Computed values

| Crystal | Symmetry | System | Method | Mean outward shift of the defect site's first shell of neighbours [Å] | Largest shift of a host atom [Å] |
|---|---|---|---|---|---|
| Ge1 Sc1 Se1 | P4/nmm | neutral Ge-site vacancy, 24-atom cell | r2SCAN meta-GGA | 0.059 | 0.096 |
| cadmium diarsenide | Pna2<sub>1</sub> | neutral As-site vacancy (site 1 of 2), 24-atom cell | r2SCAN meta-GGA | -0.030 | 0.498 |
| intermetallic U<sub>2</sub>W | I4/mmm | neutral U on the W site, 27-atom cell | r2SCAN meta-GGA | -0.044 | 0.089 |
| intermetallic W<sub>2</sub>IrRh | I4/mmm | neutral W on the Rh site, 32-atom cell | r2SCAN meta-GGA | 0.020 | 0.023 |
| intermetallic Fe<sub>13</sub>Co<sub>3</sub> | P4/mmm | neutral Fe on the Co site (site 1 of 3), 32-atom cell | DFT (PBEsol) | 0.003 | 0.003 |
| intermetallic Sc<sub>2</sub>PdAg | Fm-3m | neutral Sc on the Pd site, 32-atom cell | r2SCAN meta-GGA | 0.131 | 0.170 |
| KLi6BiO6 | R-3m | neutral Li vacancy, 28-atom cell | r2SCAN meta-GGA | 0.109 | 0.193 |
| In2PAs | P3m1 | neutral P vacancy (site 3 of 4), 48-atom cell | r2SCAN meta-GGA | -0.282 | 0.637 |